First-principles data

- F/a-HfO₂ at 6.7 F atoms nm⁻², Cl atom (bonded to Cl) of intact adsorbed Cl2, coverage 0.84 × 10¹⁴ cm⁻²: r2SCAN on r2SCAN+rVV10 geometries (remark: one small patch, and a learned potential made the glass; the surface is metastable, as it has a lower form; less sure, as electrons probably drifted into a level that the hole pulls down) Bader charge on core-ionised Cl, counting the hole's positive charge 0.34 e, number of electrons gained by the adsorbate on core-hole formation from Bader analysis, which overestimates the charge transfer 0.54
- Cl diffusion along the coincidence interface of Rh(111) with Si-terminated 3C-SiC(111), matched at 4:3 surface cells, rotated by 30°, SiC strained by 0.7% and 0.7%: DFT-r2SCAN (remark: this method missed its lab check; an idealized interface; may depend on the cell's width) migration activation energy Em of interstitial(cy) Cl parallel to [1̄01] 1.35 eV, migration activation energy Em of interstitial(cy) Cl parallel to [12̄1] 1.35 eV
- cubic RuAl (ruthenium aluminide) [Pm3̄m], Zr diffusion by exchange with a vacancy, on the Al sublattice, in a pair with one Al vacancy: PBEsol on r2SCAN geometries (remark: the same calculation in r2SCAN missed its lab check; a structure wasn't relaxed in its final electronic state; an upper bound; the vacancy wasn't relaxed in its final electronic state) extrinsic diffusion activation energy (fixed vacancy concentration) 3.17 eV
- amorphous Ga-Zn oxide (Ga:Zn = 2:1), Ga atom (bonded to 4 O; 2.94 Å from the defect) at interstitial H (charge -1; as a hydroxyl; nearest metals Zn at 2.3 Å, Ga at 2.4 Å, Zn at 2.9 Å, Ga at 2.9 Å and Ga at 3.1 Å): DFT-r2SCAN (remark: such values missed their lab check; a learned potential made the glass; metals trap two of the electrons; includes a lasting rearrangement of the glass) C_Q(⁷¹Ga) 13.8 MHz, quadrupolar asymmetry parameter ηQ 0.75